First-principles data

compound	space group	case	functional	result
V2Cl	C222	-	DFT (PBE)	volume per atom 15.1 Å³/atom
BiInZnNi	P3m1	(11-20)-oriented surface, thickness t = 6.4 Å	DFT (PBEsol)	density of states within about 0.2 eV of the Fermi energy 0.650 states/eV per atom